Fr2NbAt6 in I4/mmm, no. 139; r2SCAN+rVV10; electron density of states mass 3.3 m_e; effective density of conduction states at 300 K 1.5e+20 per cm³; distance to the next conduction band of its spin 0.00 eV; hole mass 2.0 m_e; hole density of states mass 2.7 m_e; effective density of valence states at 300 K 1.1e+20 per cm³